Calculations on the interstitial-substitutional C-Cl pair (Cl on the Mo site) in molybdenum (Mo) (Im-3m, cubic) (supercell size: 108 sites) with RPBE on rescaled r2SCAN geometries (remark: not checked against measurements; the interaction reaches far, so further shells and periodic images may matter; only an order of magnitude, with no vibrational entropy) yield a log₁₀ K_eq for the pairing reaction X + Y ⇌ XY at 100 °C (dilute limit, concentrations normalized per host atom) of 9.1 and a log₁₀ K_eq for the pairing reaction X + Y ⇌ XY at 400 °C (dilute limit, concentrations normalized per host atom) of 4.8.
With rev-vdW-DF2//r2SCAN+rVV10, we obtain for the etch step (*Ge)SiH2Cl + HF(g) + H2O(g) → *GeH + H2O(g) + SiH2ClF(g) (HF breaking the last Si-Ge back bond, with H2O as the proton's relay) on Ge(111) surface with each topmost Ge atom bonded to one H atom (simulation cell of 1.25 nm²) (remark: not checked against measurements) an E(slab with both reactants co-adsorbed) − E(slab) − ΣE(isolated molecules) of -0.76 eV, a net energy change from isolated reactants to isolated products of -0.82 eV, a ΔE_rxn from isolated reactants to adsorbed products (before desorption) of -1.23 eV and a combined desorption energy of the two volatile products of 0.42 eV.
Calculations on the reaction Al(iPr-amd)Cl2* → Al(iPr-amd)Cl* + Cl* on Al/Cu-terminated η2-CuAl(001) (axes b < c < a) (iPr-amd: N,N'-diisopropylacetamidinate) with optB88-vdW//rev-vdW-DF2 (remark: this method puts whole depositions too far uphill) yield an energy of reaction with all species adsorbed separately of -0.60 eV.
Calculations on the reaction SiH(NMe2)3 → SiH(NMe2)2* + NMe2* (dissociative adsorption) on bare β-Si3N4(0001) (1.50 nm² cell) with r2SCAN+rVV10 (remark: so low a frequency is only rough) yield a lower bound on the imaginary barrier frequency ω‡ of 94 1/cm.
Calculations on the gas-phase fragmentation reaction [Mn(NH2)(CO)3]⁺ → [NH2]⁺ + Mn(CO)3 with ωB97M-V//ωB97X-D3(BJ) (remark: not checked against measurements; unsure, as CCSD(T) disagrees; the double hybrid and the other functionals disagree; a ground state's spin is unsure) yield a ΔE of dissociation at 0 K of 7.73 eV.
With harmonic transition-state theory on rev-vdW-DF2, we obtain for adsorbed H2O → adsorbed OH + adsorbed H on Ru(10-15) bearing 1.2 adsorbed chd per nm² (1.69 nm² cell, chd: 1,3-cyclohexadiene) (remark: this method missed its lab check on clean surfaces' barriers; any barrier to entering the layer is left out) a base-10 logarithm of the reaction probability per incident gas molecule at 300 °C, if not blocked by the layer of -1.0.
Calculations on Al(CH3CH(CH2)CH3)I adsorbed on Al-terminated D023-ZrAl3(110) with optB88-vdW//rev-vdW-DF2 (remark: the same calculation in rev-vdW-DF2 missed its lab check) yield a ΔE_form (ref. Al(s), CH4(g), HI(g), H2(g)) of -0.12 eV.
Calculations on the vapor-phase protolysis MoO2F2 + (CH3)3CNH2 -> MoO2((CH3)3CNH)F + HF with r2SCAN-D4//ωB97X-D3(BJ) (remark: the same calculation in ωB97M-V missed its lab check on transition metals' reaction enthalpies) yield a reaction enthalpy ΔH_r (298 K) of 25.0 kJ mol⁻¹.
With r2SCAN, we obtain for a substitutional beryllium impurity at the titanium site in TiTaN2 (I4_1/amd, tetragonal) (ordered phase of the alloy) a net Bader charge of beryllium of 1.74 e, a local magnetic moment on Be of 0 μ_B, a trace of the relaxation volume tensor of -1.8 Å^3 and a shortest beryllium-nitrogen distance of 1.75 angstrom.
Calculations on In_Al at the 60° 1/2⟨110⟩ dislocation in aluminum (Al) (Fm-3m, cubic) (dislocation with b = 1/2⟨110⟩ lying along ⟨110⟩ in the (111) slip plane, defect–image distance 8.5 Å along the line) with PBEsol (remark: the same calculation in r2SCAN missed its lab check) yield a dislocation binding energy E_b (E_b > 0 means attraction) of 0.35 eV.
With r2SCAN, we obtain for a Ga atom (bonded to 5 O; to 6 O without the defect; 3.73 Å from the defect) at an O vacancy (charge 0; the missing O was bonded to 3 In and 1 Ga; nearest metals Ga at 1.6 Å, In at 1.8 Å, In at 2.6 Å, In at 2.7 Å and Ga at 3.2 Å) in amorphous In-Ga-Zn-O (In:Ga:Zn = 1:4:1) (remark: not checked against measurements; a learned potential made the glass; with the core hole its sign may differ) an initial-state Ga 1s core-level binding energy shift relative to the Ga average in the defect-free film of 0.05 eV and an initial-state gallium 1s core-electron binding energy minus that of the same atom without the defect of 0.19 eV.
With self-consistent HSE06 on r2SCAN+rVV10 geometries, we obtain for a shorted capacitor of wurtzite Al0.67Sc0.33N (0001) between N-ended TiN(111) electrodes (8 cation planes thick, ordered alloy with zigzag chains of the rarer cation, rock-salt TiN strained to fit the film, abrupt single-domain model) (remark: not checked against measurements; the electrode is strained by up to 5.6%; a hybrid is unreliable in the metal) an out-of-plane electric field E_film (negative if opposed to the polarization P) of -0.3 MV/cm.
With RPBE//rev-vdW-DF2, we obtain for cleavage of hydrogen from surface-bound CH2CCH, with CH2CC and H both staying adsorbed, on Ni2Al3(10-11) terminated by aluminum (remark: not checked against measurements) an energy of reaction with all species adsorbed separately of 0.54 eV.
With ωB97M-V/C-PCM//B3LYP-D4, we obtain for wet-etch cleavage of the Si–P bond of Si(OH)3–PH2 (Si:P cluster model) by HF2⁻(aq) (explicit solvation by 3 further H2O, 1 mol dm⁻³ etchant, by an associative mechanism) (remark: this method missed its lab check) a reactant-complex free energy at 25 °C, referenced to the free reactants of 7.7 kJ mol⁻¹, a relative Gibbs energy of TS1 (Si-F formation, 25 °C, separated reactants taken as zero) of 44.9 kJ mol⁻¹, a G(first intermediate, adduct) − G(separated reactants) at 25 °C of 31.0 kJ mol⁻¹, a Gibbs free energy change ΔG on going from the separated reactants to the second TS (Si–P scission) at 25 °C of 40.8 kJ mol⁻¹, a second-intermediate free energy referenced to the free reactants (bond broken, entering group bonded to the centre, 25 °C) of 18.9 kJ mol⁻¹ and a free energy of the third activated complex (H transfer) relative to the sum of the individual reactant free energies at 25 °C of 27.0 kJ mol⁻¹.
With r2SCAN, we obtain for an O atom (bonded to 2 Ga and 1 Zn; 2.64 Å from the defect) at an O vacancy (charge +2; the missing O was bonded to 2 Ga and 1 Zn; nearest metals Zn at 2.4 Å, Ga at 2.5 Å, Ga at 2.8 Å, Ga at 2.9 Å and Zn at 3.3 Å) in amorphous gallium-zinc oxide (2:1 Ga:Zn) (remark: such values missed their lab check; a learned potential made the glass; the sign means little, as η is near 1) a nuclear quadrupole coupling constant C_Q of ¹⁷O of 4.77 MHz and a quadrupolar asymmetry parameter η_Q of 0.92.
With HSE06, we obtain for polar orthorhombic (Pca21) HfO2 with Sc on 12.5% of the cation sites and W on 6.25% of the cation sites (stress-free, one quasi-random Hf26Sc4W2O64 cell, single domain, axis 1 the long one and 3 along the polarization as counted from fluorite) (remark: not checked against measurements) a piezoelectric coefficient d33 of -2.2 pm/V, a piezoelectric coefficient d31 of -8.2 pm/V, a piezoelectric coefficient d32 of -1.5 pm/V, a piezoelectric coefficient d15 of -7.2 pm/V, a piezoelectric coefficient d24 of 4.4 pm/V and a clamped-film piezoelectric coefficient d33,f along c of -4.17 pm/V.
With r2SCAN+rVV10, we obtain for initially clean Rh(111) after adsorption of 5.4 Cl atoms per nm² (surface area of 0.75 nm² per cell) (remark: from a provisional projection; r2SCAN+rVV10's magnetism here may be an artefact) an average per-bond ICOHP of a 3-fold rhodium-coordinated chlorine adatom at an fcc site (Cl–Rh bonds) of -1.77 eV and an average ICOBI(Cl–Rh) (added Cl at fcc site, bound to 3 Rh) of 0.25.
Calculations on an ordered monolayer of the phosphonic acid C11H26NO3P (R-PO(OH)2 → RPO3H* + H*, R = 11-aminoundecyl, H* on a surface anion) on alpha-phase Al2O3 with a clean exposed (0001) plane (5.11 × 10¹⁴ molecules/cm², 1 per cell) with rev-vdW-DF2 (remark: this kind of calculation missed its lab check; such tilts were far too large; protons moved, so the layer isn't quite the equation's product; includes a rearrangement of the surface) yield a tail tilt angle θ from the surface normal of 32 °.
With r2SCAN, we obtain for an O atom (bonded to 2 In and 1 Ga; 3.19 Å from the defect) at interstitial H (charge -1; as H on metal; nearest metals Ga at 1.7 Å, In at 1.8 Å, Ga at 2.7 Å, In at 3.1 Å and Ga at 3.3 Å) in amorphous indium-gallium oxide (1:1 In:Ga) (remark: not checked against measurements; a learned potential made the glass; usually not the lowest form at this charge; includes a lasting rearrangement of the glass; without the cell's charged background, about 0.2 eV higher per unit of positive charge; with the core hole its sign may differ) an initial-state O 1s core-level binding energy shift relative to the O average in the defect-free film of -0.18 eV and an initial-state oxygen 1s core-electron binding energy minus that of the same atom without the defect of 0.10 eV.
Calculations on a substitutional niobium impurity at the gallium site in indium gallium zinc oxide (ZnInGaO4) (R3m, rhombohedral) (ordered model, q = +2, n_def = 1×10²⁰ cm⁻³, without phonon-carrier scattering) with r2SCAN + T-matrix and Boltzmann transport (remark: this method missed its lab check on dopants that give free carriers; the defect's scattering is probably a little low; the real, disordered material conducts heat much less well) yield a κ_L ∥ c at 300 K of 16.1 W m⁻¹ K⁻¹.
With LAK on r2SCAN geometries, we obtain for an O atom (bonded to 3 In and 1 Zn; 2.89 Å from the defect) at interstitial H (charge +1; as a hydroxyl; nearest metals In at 2.6 Å, Zn at 2.7 Å, In at 2.8 Å, In at 2.8 Å and Ga at 2.9 Å) in amorphous In-Ga-Zn-O (In:Ga:Zn = 5:1:6) (remark: such values missed their lab check; a learned potential made the glass) a nuclear quadrupole coupling constant C_Q of ¹⁷O of 1.53 MHz.
Calculations on polar orthorhombic (Pca21) ZrO2 with La on 12.5% of the cation sites and Mo on 6.25% of the cation sites (stress-free, one quasi-random Zr26La4Mo2O64 cell, uniform polarization reversal through the tetragonal structure) with r2SCAN+rVV10 (remark: this method missed its lab check; the path passes a structure below both polar states; probably an upper bound; the tetragonal structure is distorted; real films switch at far lower fields) yield an intrinsic coercive field for forward switching, from the steepest slope of the energy path of 5.9 MV/cm and an intrinsic coercive field from the maximum slope of the switching path, backward of 12.2 MV/cm.
Calculations on an O atom (bonded to 1 In and 2 Ga; 2.66 Å from the defect) at an O vacancy holding one H (charge +1; as H on metal; the missing O was bonded to 1 In and 2 Ga; nearest metals Ga at 1.8 Å, Ga at 1.9 Å, In at 2.1 Å, Ga at 3.0 Å and Ga at 3.3 Å) in amorphous indium-gallium oxide (1:2 In:Ga) with r2SCAN (remark: such values missed their lab check; a learned potential made the glass) yield a nuclear quadrupole coupling constant C_Q of ¹⁷O of 5.64 MHz and a quadrupolar asymmetry parameter η_Q of 0.22.
With PBEsol on HSE06 geometries, we obtain for Ca on Hf's site next to N on O's site in monoclinic HfO2 (P21/c) (charge +2, spin 1/2, on the O site with 3 Hf at a mean 2.08 Å, about C1 symmetry, nucleus: O with 3 Hf at 2.13 to 2.20 Å and 1 Ca at 2.32 Å, 2.68 Å from the atom with the most spin) an isotropic part of the ¹⁷O hyperfine tensor of -2.16 MHz, a ¹⁷O anisotropic hfi parameter (A∥ − a)/2 of -3.69 MHz, an oxygen-17 quadrupole coupling constant (QCC) of 1.07 MHz and a spin density integrated over the atom's Voronoi cell of 0.023 electrons.
With r2SCAN+rVV10, we obtain for a gain peak (mostly the O-H stretch of hydrogen-bonded OH bonded to Si) in the infrared difference spectrum (after less before, reacting groups only, field normal to the surface, 20 cm-1 line width) of the step O-H* + MoCl5 → O-MoCl4* + HCl on Q³ α-cristobalite SiO2(101) surface (4.9 SiOH nm⁻²) (in-plane cell area of 1.6 nm²) (remark: such values missed their lab check in r2SCAN+rVV10; the product may have lower forms) a band position (harmonic approximation) of 3630 1/cm.
With r2SCAN+rVV10, we obtain for the band of the rock of CH3 bonded to N (the 2nd highest in wavenumber of 3 such; one mode per cell) at the reacting site after the step SiMe3* → SiMe2* + Me* (earlier: SiMe3(NMe2) dissociates at its bond to NMe2) on bare Ir(111) (1.0 nm² cell) (remark: not checked against measurements; the product may have lower forms) an infrared band strength per cell for out-of-plane polarisation of 0.0 km/mol.
With rev-vdW-DF2, we obtain for SiHCl3 adsorbed on Co/Si-terminated CoSi(100) precovered with 4.3 PF3 per nm² (1.17 nm² cell) (remark: an adsorbed state may be short-lived) a shortest Cl–Co bond length between adsorbate and surface of 2.44 angstrom, a longest Cl-Si bond length in the adsorbate of 2.10 angstrom and an intra-adsorbate Si–H bond length of 1.47 angstrom.
Calculations on Si3H8 on the Si-terminated CoSi2(111) surface with a precoverage of 4.0 Cp per nm² (in-plane cell area 1.49 nm²) with r2SCAN+rVV10//rev-vdW-DF2 (remark: the same calculation in rev-vdW-DF2 missed its lab check on clean surfaces; the layer has a lower arrangement that the search missed) yield an E_ads (negative if bound) of -0.68 eV.
With LAK on r2SCAN geometries, we obtain for a Zn atom (bonded to 4 O at 1.94 to 2.13 Å) (the lower in coupling of 2 such) in amorphous gallium-zinc oxide (1:5 Ga:Zn) (sample 3, generated by quenching, no defect introduced) (remark: such values missed their lab check; a learned potential made the glass) a ⁶⁷Zn quadrupolar coupling constant C_Q of 29.0 MHz.
Calculations on the reaction TiCpCl3* → TiCl3* + (Cp)* on Al-terminated γ-TiAl(110) precovered with 6.6 H per nm² (in-plane cell area 1.37 nm²) with harmonic transition-state theory on rev-vdW-DF2 (remark: this method missed its lab check on clean surfaces' barriers; counts from the reactant's rearranged layer; the top may be too high, as its layer is in a higher form than the reactant's; DFT didn't follow the whole path; may be too fast, as any rise to the separated fragments isn't counted) yield a base-10 logarithm of the reaction probability per incident gas molecule at 300 °C, if not blocked by the layer of 0.0.
Calculations on an As vacancy with extra H near the As-terminated GaAs(001)/Al2O3 interface (0.7 Å deep in GaAs, interface 1, top As-terminated GaAs(001)/Al2O3 interface) with r2SCAN (remark: one site in one model; includes a wider rearrangement of the stack; the defect moves or rebonds away from this site; its depth differs with its charge; not checked against measurements) yield an E_b(H) at constant q = -1 (vs. free H atom, E_b > 0 means bound) of 2.98 eV and an energy released on binding a free H atom with the Fermi level in the middle of the GaAs band gap of 3.01 eV.
With r2SCAN+rVV10, we obtain for polar orthorhombic (Pca21) ZrO2 with La on 6.25% of the cation sites and compensating vacancies on 1.56% of the O sites ((001) film, 0% biaxial strain, Zr30La2O63 SQS cell, homogeneous polarization switching via the tetragonal phase) a volume per cation site (TS) of 34.62 Å^3 and a computed energy gap (at the transition state) of 3.92 eV.